First-principles data

## an extra Ta atom in amorphous SiO2, charge +2, mean over cells' lowest sites
DFT-r2SCAN results
remark: this method missed its lab check; a learned potential made the glass
d$_{NN}$ of Ta: 1.83 Å